{"compound": "BiSb5Te9", "system": "isolated sheet", "method": "DFT (PBE)", "electron affinity χ [eV]": 4.40}
{"compound": "BiSnSbTe4", "system": "isolated sheet", "method": "DFT (PBE)", "electron affinity χ [eV]": 4.35}
{"compound": "PtS2", "system": "isolated sheet", "method": "HSE06 hybrid DFT", "electron affinity χ [eV]": 4.42}
{"compound": "HfSeO", "system": "isolated sheet, +1% biaxial strain in its plane", "method": "HSE06@PBE", "remark": "doubtful", "electron affinity χ [eV]": 1.88}
{"compound": "TiHf2S6", "system": "isolated sheet, +1% biaxial strain in its plane", "method": "DFT-LDA", "electron affinity χ [eV]": 5.81}
{"compound": "Bi2S3", "system": "isolated sheet, +6% uniaxial strain along a shortest lattice vector", "method": "DFT-LDA", "electron affinity χ [eV]": 5.87}
{"compound": "AlN", "system": "sheet", "method": "DFT (PBEsol)", "electron affinity χ [eV]": 2.46}
{"compound": "ZrAsBr", "system": "sheet, +2.4% uniaxial strain in its plane, at right angles to a shortest lattice vector", "method": "PBE0@PBE", "remark": "doubtful", "electron affinity χ [eV]": 2.80}